amorphous InGaZnO4 of low density (5.53 g/cm³), In atom (bonded to 5 O; 3.61 Å from the defect) at interstitial H (charge -1; as H on metal; nearest metals In at 1.9 Å, In at 2.0 Å, In at 3.6 Å, In at 3.7 Å and In at 3.7 Å)
functional: r2SCAN
remark: not checked against measurements; a learned potential made the glass; usually not the lowest form at this charge; without the cell's charged background, about 0.2 eV higher per unit of positive charge; with the core hole its sign may differ
ΔE_B(In 1s, initial state) with respect to the pristine-film In average: 0.00 eV
initial-state contribution to the In 1s binding energy shift, referenced to the same atom with no defect present: 0.04 eV